DFT results

Calculations on the 10 O atoms (those within 4 Å of the defect) at an O vacancy (charge +2; the missing O was bonded to 2 In and 2 Ga; nearest metals In at 2.2 Å, In at 2.5 Å, Ga at 2.5 Å, Ga at 2.6 Å and In at 3.0 Å) in amorphous oxide with a metal composition of In:Ga:Zn = 2:1:1 with r2SCAN (remark: not checked against measurements; a learned potential made the glass; includes a lasting rearrangement of the glass; without the cell's charged background, about 0.2 eV higher per unit of positive charge) yield an initial-state ⟨EB(defect) − EB(no defect)⟩ for the O 1s level of the same atoms of 0.21 eV.

With r2SCAN, we obtain for the 11 O atoms (those within 4 Å of the defect) at interstitial H (charge -1; as H on metal; nearest metals In at 1.7 Å, Ga at 2.6 Å, Zn at 2.7 Å, Ga at 2.8 Å and Zn at 3.1 Å) in amorphous oxide with a metal composition of In:Ga:Zn = 2:1:3 (remark: not checked against measurements; a learned potential made the glass; usually not the lowest form at this charge; includes a lasting rearrangement of the glass; without the cell's charged background, about 0.2 eV higher per unit of positive charge) an initial-state ⟨EB(defect) − EB(no defect)⟩ for the O 1s level of the same atoms of 0.01 eV.

Calculations on the model's 4 O atoms bonded to two Al and one Hf in the amorphous Al2O3 in a stack of orthorhombic Hf0.5Zr0.5O2(100) on amorphous Al2O3 with PBEsol on HSE06 geometries (remark: atoms' shifts narrowly missed their lab check; one small model of the interface; the alloy is an ordered stand-in; includes this model's interface dipole) yield a mean initial-state O 1s binding-energy shift (relative to the mean line inside the orthorhombic Hf0.5Zr0.5O2) of -0.32 eV, a lowest initial-state O 1s binding-energy shift (relative to the mean line inside the orthorhombic Hf0.5Zr0.5O2) of -0.49 eV and a highest initial-state O 1s binding-energy shift (relative to the mean line inside the orthorhombic Hf0.5Zr0.5O2) of -0.19 eV.

With r2SCAN, we obtain for the 12 O atoms (those within 4 Å of the defect) at an O vacancy (charge +2; the missing O was bonded to 1 In and 2 Ga; nearest metals In at 2.1 Å, Ga at 2.3 Å, Ga at 2.5 Å, Ga at 2.6 Å and Ga at 3.5 Å) in amorphous oxide with a metal composition of In:Ga:Zn = 2:3:1 (remark: not checked against measurements; a learned potential made the glass; without the cell's charged background, about 0.2 eV higher per unit of positive charge) an initial-state ⟨EB(defect) − EB(no defect)⟩ for the O 1s level of the same atoms of -0.11 eV.

With r2SCAN, we obtain for the 13 non-hydroxyl O atoms (those within 4 Å of the defect) at interstitial H (charge +1; as a hydroxyl; nearest metals Ga at 2.4 Å, In at 2.6 Å, In at 2.9 Å, In at 3.1 Å and In at 3.3 Å) in amorphous In-Ga-Zn oxide (In:Ga:Zn = 10:1:1) (remark: not checked against measurements; a learned potential made the glass; includes a lasting rearrangement of the glass; without the cell's charged background, about 0.2 eV higher per unit of positive charge) an initial-state ⟨EB(defect) − EB(no defect)⟩ for the O 1s level of the same atoms of 0.06 eV.

Calculations on the 12 O atoms (those within 4 Å of the defect) at an O vacancy (charge +2; the missing O was bonded to 3 In and 1 Ga; nearest metals In at 2.2 Å, Ga at 2.3 Å, In at 2.5 Å, In at 2.6 Å and Ga at 3.8 Å) in amorphous In-Ga mixed oxide with a molar In-to-Ga ratio of 1:1 with r2SCAN (remark: not checked against measurements; a learned potential made the glass; without the cell's charged background, about 0.2 eV higher per unit of positive charge) yield an initial-state ⟨EB(defect) − EB(no defect)⟩ for the O 1s level of the same atoms of 0.33 eV.

With r2SCAN, we obtain for the 12 non-hydroxyl O atoms (those within 4 Å of the defect) at interstitial H (charge +1; as a hydroxyl; nearest metals Zn at 2.6 Å, Zn at 2.7 Å, Zn at 2.8 Å, Zn at 3.0 Å and Zn at 3.0 Å) in amorphous Ga-Zn mixed oxide with a molar Ga-to-Zn ratio of 1:5 (remark: not checked against measurements; a learned potential made the glass; includes a lasting rearrangement of the glass; without the cell's charged background, about 0.2 eV higher per unit of positive charge) an initial-state ⟨EB(defect) − EB(no defect)⟩ for the O 1s level of the same atoms of -0.06 eV.

With PBEsol on HSE06 geometries, we obtain for the model's 6 O atoms bonded to one Si and one Zr in the amorphous SiO2 on the channel's upper face in a stack of ZrO2 on SiO2/Si(001) (remark: atoms' shifts narrowly missed their lab check; one small model of the interface) a mean O 1s binding energy shift in the initial-state approximation with respect to the average line position within the amorphous SiO2 on top of the channel of -0.51 eV, a lowest initial-state O 1s chemical shift referenced to the average binding energy in the interior of the amorphous SiO2 on the upper channel surface of -0.95 eV and a maximum initial-state (IS) O 1s core-level binding-energy shift, with zero at the mean line inside the a-SiO2 film on the top surface of the channel of -0.17 eV.

Calculations on the model's 2 O atoms bonded to three Hf and one Ti in the amorphous HfO2 in a stack of amorphous HfO2 between TiN(001) electrodes with 5.2 more O per nm² with PBEsol on r²SCAN geometries (remark: atoms' shifts narrowly missed their lab check; one small model of the interface; the stack has a lower, rebuilt form; the shift's zero is unsure by a few tenths of an eV) yield an average O 1s binding energy shift without final-state screening, with zero at the mean line in amorphous HfO2 at a distance of 3 to 5.5 Å from the metal of 0.59 eV, a lowest initial-state O 1s chemical shift referenced to the mean peak position in amorphous HfO2 between 3 and 5.5 Å from the metal of 0.55 eV and a maximum O 1s initial-state CLS with respect to the average line position 3–5.5 Å from the metal in a-HfO2 of 0.63 eV.

Calculations on the model's 3 O atoms bonded to three In and one Ga in the amorphous InGaZnO4 in a stack of a-SiO2 on a-InGaZnO4 (model 2) with PBEsol on HSE06 geometries (remark: atoms' shifts narrowly missed their lab check; one small model of the interface) yield a mean initial-state O 1s core-level shift (CLS), referenced to the average BE inside the a-InGaZnO4 of 0.35 eV, a min. initial-state O 1s CLS (vs. a-InGaZnO4 interior average) of 0.15 eV and a highest initial-state O 1s CLS from the average line in the interior of the amorphous InGaZnO4 of 0.74 eV.

With r2SCAN, we obtain for the 17 O atoms (those within 4 Å of the defect) at an O vacancy holding one H (charge -1; as H on metal; the missing O was bonded to 2 In and 2 Zn; nearest metals In at 1.6 Å, In at 1.9 Å, In at 2.5 Å, Zn at 2.5 Å and Zn at 2.8 Å) in amorphous oxide with a metal composition of In:Ga:Zn = 5:1:6 (remark: not checked against measurements; a learned potential made the glass; it may ionize in a larger cell; metals trap two of the electrons, and in HSE06 such forms are almost never as stable as charge +1; includes a lasting rearrangement of the glass; without the cell's charged background, about 0.2 eV higher per unit of positive charge) an initial-state ⟨EB(defect) − EB(no defect)⟩ for the O 1s level of the same atoms of -0.02 eV.

Calculations on the 13 O atoms (those within 4 Å of the defect) at an O vacancy holding two H (charge 0; as two H on metals; the missing O was bonded to 3 In and 1 Zn; nearest metals Zn at 1.9 Å, In at 2.1 Å, In at 2.2 Å, In at 2.7 Å and Zn at 3.2 Å) in amorphous In-Zn oxide (In:Zn = 1:1) with r2SCAN (remark: not checked against measurements; a learned potential made the glass) yield an initial-state ⟨EB(defect) − EB(no defect)⟩ for the O 1s level of the same atoms of -0.01 eV.

With r2SCAN, we obtain for the 12 non-hydroxyl O atoms (those within 4 Å of the defect) at interstitial H (charge -1; as a hydroxyl; nearest metals Zn at 2.5 Å, In at 2.5 Å, In at 2.7 Å, Zn at 2.7 Å and Zn at 2.8 Å) in amorphous InGaZnO4 cooled from the melt at 270 K/ps (remark: not checked against measurements; a learned potential made the glass; the structure isn't a minimum in HSE06; it may ionize in a larger cell; metals trap two of the electrons, and in HSE06 such forms are almost never as stable as charge +1; includes a lasting rearrangement of the glass; without the cell's charged background, about 0.2 eV higher per unit of positive charge) an initial-state ⟨EB(defect) − EB(no defect)⟩ for the O 1s level of the same atoms of 0.00 eV.

With r2SCAN, we obtain for the 96 O atoms in amorphous In-Zn mixed oxide with a molar In-to-Zn ratio of 2:1 (defect-free quenched configuration #2) (remark: not checked against measurements; a learned potential made the glass) a mean initial-state 1s binding energy of the 9 O atoms bound to 2 In and 1 Zn minus that of all O atoms of -0.35 eV, a mean initial-state 1s binding energy of the 16 O atoms bound to 2 In and 2 Zn minus that of all O atoms of 0.06 eV, an initial-state ΔBE(O 1s), avg. of the 8 atoms bonded to 3 In vs. avg. of all O of -0.21 eV, a mean initial-state 1s binding energy of the 31 O atoms bound to 3 In and 1 Zn minus that of all O atoms of 0.14 eV, an initial-state ΔBE(O 1s), avg. of the 21 atoms bonded to 4 In vs. avg. of all O of 0.06 eV and a mean initial-state 1s binding energy of the 3 O atoms bound to 1 In and 2 Zn minus that of all O atoms of -0.57 eV.

Calculations on the 14 O atoms (those within 4 Å of the defect) at an O vacancy holding one H (charge +1; as H on metal; the missing O was bonded to 2 In and 1 Ga; nearest metals Ga at 1.9 Å, In at 2.2 Å, In at 2.4 Å, Ga at 3.0 Å and Ga at 3.4 Å) in amorphous In-Ga mixed oxide with a molar In-to-Ga ratio of 1:2 with r2SCAN (remark: not checked against measurements; a learned potential made the glass; without the cell's charged background, about 0.2 eV higher per unit of positive charge) yield an initial-state ⟨EB(defect) − EB(no defect)⟩ for the O 1s level of the same atoms of 0.15 eV.

With r2SCAN, we obtain for the 11 O atoms (those within 4 Å of the defect) at an O vacancy (charge 0; the missing O was bonded to 1 In and 3 Zn; nearest metals Zn at 1.5 Å, Zn at 1.7 Å, Zn at 1.8 Å, In at 2.3 Å and Zn at 3.3 Å) in amorphous oxide with a metal composition of In:Ga:Zn = 1:1:4 (remark: not checked against measurements; a learned potential made the glass) an initial-state ⟨EB(defect) − EB(no defect)⟩ for the O 1s level of the same atoms of 0.15 eV.